DFT results

Mn_5 on hydroxylated monoclinic HfO2(-111) (2.3 terminal, 2.3 bridging OH per nm²)
functional: r2SCAN+rVV10
remark: this method missed its lab check; reactions weren't searched for, so a lower one may exist
energy of a form that breaks surface bonds, relative to the lowest intact form: -0.95 eV

a 6-atom Ru cluster on θ-TaN(0001), with a full layer of NH in the places of the next N
functional: GGA-PBEsol
remark: an idealized termination; the same calculation in r2SCAN+rVV10 missed its lab check; reactions weren't searched for, so a lower one may exist
energy of a form that breaks surface bonds, relative to the lowest intact form: -2.51 eV